| Formula | System | Method | Remark | Result |
|---|---|---|---|---|
| amorphous indium zinc oxide (In:Zn = 2:1) with self-trapped holes forming a peroxide defect of charge +2 | on atoms within a few Å of an O site at the top of the valence band, originally bonded to Zn at 1.89 Å, In at 2.05 Å, Zn at 2.10 Å, In at 2.19 Å | DD-PBE0 | a learned potential made the glass; not checked against measurements, and a related check on crystals missed; one site in one model; includes a lasting rearrangement of the glass | charge-state transition level (+2/0) under the CBM 1.50 eV; charge-state transition level (+2/0) referenced to the VBM 1.13 eV |
| non-crystalline InGaZnO4 | In atom (bonded to 5 O and 1 H; to 6 O without the defect; 1.92 Å from the defect) at an O vacancy holding one H (charge +1; as H on metal; the missing O was bonded to 1 In, 1 Ga and 2 Zn; nearest metals Zn at 2.1 Å, Ga at 2.1 Å, In at 2.1 Å, Zn at 2.3 Å and Zn at 3.3 Å) | LAK on r²SCAN geometries | such values missed their lab check, which had only other elements; a learned potential made the glass; the sign means little, as η is near 1 | nuclear quadrupole interaction constant C_Q(¹¹⁵In) -127 MHz |
| gas-phase reaction VO(OiPr)3 → VO(OH)(OiPr)2 + propene | - | transition-state theory on ωB97M-V//PBE0-D3(BJ) | not checked against measurements | base-10 logarithm of the high-pressure limiting rate constant (in s⁻¹) at 200 °C -12.2; base-10 logarithm of the high-pressure limiting rate constant (in s⁻¹) at 300 °C -7.5; base-10 logarithm of the high-pressure limiting rate constant (in s⁻¹) at 400 °C -4.2 |
| Hf substituting for Zr at the 180° domain wall on (010) in ferroelectric orthorhombic (Pca2_1) Hf0.5Zr0.5O2 | cations ordered in alternating (001) layers, Pbca-type wall reversing the tetragonal pattern but keeping polar-layer registry, q = 0 defect on the (0.5, 0, 0.5) site of the paraelectric parent cell, one per 53 Å² of wall | PBEsol on r²SCAN+rVV10 geometries | not checked against measurements | defect binding energy at the domain wall, where positive values favour binding 0.005 eV; absolute domain-to-domain energy difference of the defect 0.000 eV |